Simulation summary

Q: What does r²SCAN give for Pt migration by the interstitial mechanism in theta-Al2O3 in C2/m (path: the lowest for long-range travel along one line, charge +2) (remark: a rival form or path lies close; it may have changed its form; not checked against measurements)?
A: The activation energy for migration under -2% biaxial strain in the (001) plane is 0.818 eV.